Calculated properties

MACE-MPA-0 (machine-learned potential) gives In$_{4}$SbPBi$_{2}$ (I-4, tetragonal) (+3% (001) biaxial strain, out-of-plane dimension fixed) a lowest q = 0 optical phonon frequency ν$_{opt}$ (minus sign if imaginary) of 37.58 cm-1.